Within AFQMC on the volume (against r2SCAN), Ag2GaBO4 in I-4 is found to have an AFQMC volume correction of -0.4 %.
layered LiRhO2 was studied in AFQMC on the volume (against r2SCAN), where its AFQMC volume correction equals 0.0 %.
cubic K2LiAlF6 in Fm-3m was studied in AFQMC on the volume (against r2SCAN), where its AFQMC volume correction equals -0.2 %.
RbScO2 in P63/mmc was studied in AFQMC on the volume (against r2SCAN), where its AFQMC volume correction equals -0.8 %.
AlSiO3 in P-31m was studied in AFQMC on the volume (against r2SCAN), where its AFQMC volume correction equals 0.5 %.
CaY2Se4 in P2/m was studied in AFQMC on the volume (against r2SCAN), where its AFQMC volume correction equals -1.9 %.
Within AFQMC on the volume (against r2SCAN+rVV10), BaCa2Sb2 in P-3m1 is found to have an AFQMC volume correction of -0.3 %.
Within AFQMC on the volume (against r2SCAN), elpasolite Rb2NaAlF6 in Fm-3m is found to have an AFQMC volume correction of -1.2 %.
Within AFQMC on the volume (against r2SCAN), Y2O2(CN2) (yttrium dioxymonocyanamide) in P6_3/mmc is found to have an AFQMC volume correction of -0.2 %.
Within AFQMC on the volume (against r2SCAN+rVV10), Ga2Te2Se in Imm2 is found to have an AFQMC volume correction of -0.5 %.
Within AFQMC on the volume (against r2SCAN), ZnSO4 in Pnma is found to have an AFQMC volume correction of 0.0 %.
Within AFQMC on the volume (against r2SCAN), ScAl2CON in R3m is found to have an AFQMC volume correction of 0.4 %.
Sr3PN in Pm-3m was studied in AFQMC on the volume (against r2SCAN), where its AFQMC volume correction equals -0.6 %.